First-principles data

When rhombohedral GaO₆Sc₃ (space group R3, No. 146) is calculated with PBE0, the calculated band gap is 6.74 eV.
When tetragonal strontium titanium oxide (space group I4/mcm, No. 140) (-3% biaxial strain in the (001) plane) is calculated with AM05+U, the energy difference ΔE with respect to the unstrained lattice is 23.32 meV per atom and the mean in-plane stress σ_∥ (positive = tensile) is -10.39 GPa.
When monoclinic AlB₄InSb₆ (space group Cm, No. 8) is calculated with PBE, the ρ is 5.524 g/cm3, the mean distance to the closest neighbouring atom is 2.378 Å, the cell parameter a is 13.43 Å, the cell length b is 3.947 Å, the cell parameter along the c axis is 11.52 Å and the angle between the a and c axes of the conventional cell is 115.6 deg.
When hexagonal HfMn₆Sn₆ (space group P6/mmm, No. 191) (+0.75% uniaxial strain along [0001]) is calculated with PBEsol, the average transverse strain is -0.126 %.
When MoReS4 (space group P-6m2) is calculated with LAK, the density of states within about 0.2 eV of the Fermi energy is 0.334 states/eV per atom, the spin polarization ratio near the Fermi energy is 96.99 % and the largest atomic spin magnetic moment is 1.023 μB.
When ZrGeSiO6 (space group P2) is calculated with PBEsol, the CBM effective mass is 0.80 mₑ.
When orthorhombic Co₂FeMnNi₄ (space group Pmm2, No. 25) (+3% shear strain between [010] and [001]) is calculated with PBEsol, the net spin moment is 1.37 μB/atom.
When Cd2STe (space group P3m1) (+3% biaxial strain in the (0001) plane) is calculated with r2SCAN, the calculated band gap is 0.58 eV.
We ran LDA on hexagonal In₂SSe (space group P6̄m2, No. 187) and found that its cell volume per atom is 27.1 A^3/atom.
We ran LDA on a two-dimensional crystal of GST-124 and found that its lowest Γ-point phonon frequency excluding acoustic modes (imaginary reported as negative) is 36.43 1/cm.
When wurtzite MgTe (space group P63mc) (-4.5% biaxial strain in the (0001) plane, other dimensions held) is calculated with GW (G0W0 from PBE), the calculated band gap is 4.00 eV. Experimentally, unstrained MgTe (β, wurtzite, P63mc) has a band gap of 3.49 eV (direct).
We ran PBE+D3(BJ) on beta-quartz silicon(IV) oxide and found that its calculated band gap is 5.74 eV. Experimentally, SiO2 (phase not stated) has a band gap of 9.2 eV.
We ran PBE on tetragonal Mg₂O₆SnZr (space group P4/mmm, No. 123) and found that its heat of formation is -2.01 eV per atom.
We ran PET-MAD-S 1.6 (machine-learned potential) on orthorhombic NbSi₄Ti₂V (space group Pmmm, No. 47) (-3% biaxial strain in the (001) plane) and found that its cell volume per atom is 13.9 A^3/atom.
We ran HSE06@PBE on monoclinic AsBi₃Ca₂Mg₄ (space group Cm, No. 8) (+2.4% uniaxial strain along [001]) and found that its calculated lowest direct band-gap energy E_dir is 0.890 eV.
We ran PBEsol on 2H delafossite AlAuO₂ (-1% biaxial strain in the (0001) plane) and found that its energy difference ΔE with respect to the unstrained lattice is 3.014 meV per atom, its mean in-plane stress σ_∥ (positive = tensile) is -3.946 GPa and its harmonic mean of the directional hole effective masses is 1.508 mₑ.
When MgZnO2 (space group P3m1) (+3% biaxial strain in the (0001) plane) is calculated with PBE, the (0001) out-of-plane strain is -3.637 %.
We ran Stillinger-Weber (force field) on zinc-blende ZnS (space group F4̄3m, No. 216) (+1% biaxial strain in the (001) plane) and found that its energy difference ΔE with respect to the unstrained lattice is 1.015 meV per atom and its mean in-plane stress σ_∥ (positive = tensile) is 0.813 GPa.
We ran r2SCAN+D3(BJ) on TiMoS4 (space group P-6m2) (+2.25% shear strain between [11-20] and [1-100]) and found that its mean distance to the closest neighbouring atom is 2.406 Å, its shortest Mo–neighbor distance in the first coordination shell is 2.407 Å and its longest center-to-vertex distance in the Mo coordination polyhedron is 2.427 Å.
When rhombohedral As₂In₇P₅ (space group R3m, No. 160) (+2.4% uniaxial strain along [0001]) is calculated with MACE-MPA-0 (machine-learned potential), the energy difference ΔE with respect to the unstrained lattice is 4.427 meV per atom and the σ (uniaxial, tension positive) is 2.143 GPa.
When orthorhombic Al₇Ga (space group Cmmm, No. 65) (-3% uniaxial strain along [010]) is calculated with MACE-MPA-0 (machine-learned potential), the energy difference ΔE with respect to the unstrained lattice is 3.472 meV per atom and the σ (uniaxial, tension positive) is -2.352 GPa.
When tetragonal AgAuTi₆ (space group I4/mmm, No. 139) is calculated with WC (remark: doubtful), the net spin moment is 0.08 μB/atom.
We ran PBEsol on monoclinic CaLa₂O₆Zr (space group P2₁/c, No. 14) and found that its heat of formation is -3.42 eV per atom.
When trigonal BaBi₂Mg₂ (space group P3̄m1, No. 164) (-1.5% biaxial strain in the (0001) plane) is calculated with PBE, the lowest Γ-point phonon frequency excluding acoustic modes (imaginary reported as negative) is 49.51 1/cm.
When tetragonal barium ferroniobate (space group P4/mmm, No. 123) is calculated with PBEsol+U (remark: not the ground state), the calculated band gap is 0.00 eV.
When rhombohedral IrPd (space group R3̄m, No. 166) (-1.2% biaxial strain in the (0001) plane) is calculated with PBE, the cell volume per atom is 14.6 A^3/atom.
We ran PBEsol on monoclinic Cs₂NO₆P (space group Pm, No. 6) (-2% biaxial strain in the (100) plane) and found that its energy difference ΔE with respect to the unstrained lattice is 0.757 meV per atom and its mean in-plane stress σ_∥ (positive = tensile) is -0.228 GPa.
We ran PBE on orthorhombic titanium(IV) oxide (space group Pca2₁, No. 29) (at 8 GPa) and found that its cell parameter a is 4.997 Å, its cell length b is 4.673 Å, its cell parameter along the c axis is 4.774 Å, its ρ is 4.759 g/cm3, its mean distance to the closest neighbouring atom is 1.888 Å and its average distance from the Ti site to its 7 nearest neighbors is 2.028 Å. As measured, TiO2 (phase not stated) at ambient pressure has a density of 4.25 g/cm³ (theoretical density).
When orthorhombic MoSi₄TaV₂ (space group Pmm2, No. 25) is calculated with PBEsol, the density of states within about 0.2 eV of the Fermi energy is 0.615 states/eV per atom.
We ran GLLB-SC on NaCO2 (space group P21/c) (+1% uniaxial strain along [010]) (remark: doubtful: the differences between the cells may be largely numerical noise or rounding) and found that its harmonic mean of the directional hole effective masses is 3.106 mₑ.
We ran PBEsol on ZrTi2N3 (space group I4/mmm) (-1.5% uniaxial strain along [100]) and found that its cell parameter along the c axis is 13.03 Å, its ρ is 6.220 g/cm3, its mean distance to the closest neighbouring atom is 2.084 Å, its shortest Zr–neighbor distance in the first coordination shell is 2.166 Å, its longest center-to-vertex distance in the Zr coordination polyhedron is 2.215 Å and its average transverse strain is 0.381 %.
We ran r2SCAN on SnGe (space group P63/mmc) and found that its ρ is 6.597 g/cm3, its mean distance to the closest neighbouring atom is 2.890 Å, its cell parameter a is 4.006 Å, its cell parameter along the c axis is 6.932 Å and its minimum pair distance r_min around Sn sites is 2.890 Å.